Computed values

According to PBE, Co10TiCa (P6/mmm) (remark: doubtful) has an atomic volume of 13.2 Å^3/atom.